According to PBEsol, the (100) face of tetragonal MoNb [#129] (4.5 Å thick) has a work function of 4.44 eV. At the v2-sregTM level, the (101) face of tetragonal Ga<sub>5</sub>Sc<sub>4</sub>Ca [#123] (9.9 Å thick) shows a work function of 3.57 eV. At the r2SCAN+D3(BJ) level, tetragonal CaSbSe<sub>2</sub>F [#129] shows a volume per atom of 22.3 Å^3/atom. At the PBEsol level, orthorhombic ordered ZrTe<sub>0.25</sub>Se<sub>0.75</sub> [#25] shows a volume per atom of 20.3 Å^3/atom. According to SevenNet-l3i5 (machine-learned potential), α-PbO2-type GeO<sub>2</sub> has a Voigt–Reuss–Hill shear modulus of 122.0 GPa, a Hill-averaged Young's modulus of 308.4 GPa, a Poisson's ratio (Voigt–Reuss–Hill average) of 0.263, an isotropic aggregate V<sub>P</sub> of 7.897 km/s, a S-wave velocity of the polycrystalline material of 4.476 km/s and a Θ<sub>D</sub> (elastic) of 699.5 K. Measurements on GeO2 (amorphous) find a shear modulus of 18 GPa and a Debye temperature of 309 K (low-temperature limit). Measurements on GeO2 (amorphous, vitreous) find a Young's modulus of 43.3 GPa (298 K) and a Poisson's ratio of 0.197 (298 K). Measurements on GeO2 (rutile, P42/mnm) find a longitudinal speed of sound of 8.56 km/s (293 K, Hill average of single-crystal elastic constants, ultrasonic pulse) and a transverse speed of sound of 4.9 km/s (298 K). At the rVV10 level, monoclinic ScSb<sub>5</sub>Se<sub>6</sub>Te<sub>3</sub> [#8] shows a formation energy from the elements of -0.44 eV atom⁻¹. At the PBEsol level, S substituting for O (site 2 of 2) in Ba2CaRuO6 [I4/m] (1 in 18) (remark: not the ground state; doubtful) shows a lattice parameter along the a axis of 5.946 angstrom, a c lattice constant of 8.345 angstrom, a mean distance between the dopant and the closest atom of 2.288 angstrom and a volume change per atom of 3.868 %. According to r²SCAN, a neutral Zr interstitial in Mg3Hf3Zr [P63/m] (28-atom cell) has a maximum host-atom displacement of 2.343 angstrom. At the LDA level, Pb substituting for Ge in Ba2GeSe4 [P21/m] (1 in 4) (remark: doubtful: it includes the strain energy of another functional's geometry) shows an energy of substitution of 1.24 eV. At the r²SCAN level, a neutral vacant Pd site (VPd) (site 1 of 2) in tetragonal Pd<sub>6</sub>PtCr [#123] (cell size N<sub>atoms</sub> = 32) (remark: doubtful) shows a total magnetic moment per cell of 8.839 μB. According to PBEsol, a neutral La-on-Co antisite in La2CoCuO6 [R-3] (40-atom cell) has an average DOS within approximately ±0.4 eV of the Fermi level of 0.509 states/eV per atom, a spin polarization P close to the Fermi level of -44.57 %, a total magnetic moment per cell of 4.377 μB and a largest local magnetic moment (spin contribution) of 0.860 μB. According to r²SCAN, a neutral vacant Ga site (VGa) (site 2 of 3) in monoclinic ordered In<sub>0.5</sub>Ga<sub>0.375</sub>Al<sub>0.125</sub>P [#6] (cell size N<sub>atoms</sub> = 32) (remark: doubtful: the moment doesn't fit the electron count, so bands are partly filled on this k-mesh) has a theoretical largest eigenvalue gap in the neighborhood of the Fermi level of 0.909 eV and a theoretical energy separation between the highest filled and lowest empty states of 0.000 eV. At the r2SCAN+D3(BJ)-ATM level, the (100) face of monoclinic Sc<sub>4</sub>GeO<sub>8</sub> [#12] (15.1 Å thick) shows an ionization energy of 8.18 eV. At the r²SCAN level, monoclinic WTa<sub>3</sub>B<sub>4</sub> [#8] shows a density of 14.52 g/cc, a ⟨d<sub>NN</sub>⟩ of 2.127 angstrom, a lattice parameter along the a axis of 6.504 angstrom, a unit-cell edge length b of 6.280 angstrom, a c lattice constant of 4.609 angstrom and a ∠(a, c) of the conventional cell of 110.7 degrees. According to PBEsol, triclinic Sn<sub>6</sub>InCuAu<sub>4</sub> [#1] has an average DOS within approximately ±0.4 eV of the Fermi level of 0.388 states/eV per atom. At the HLE17 level, H4Mn2P2SO9 [P1] (far pair) (remark: not the ground state) shows a theoretical energy separation between the highest filled and lowest empty states of 0.173 eV.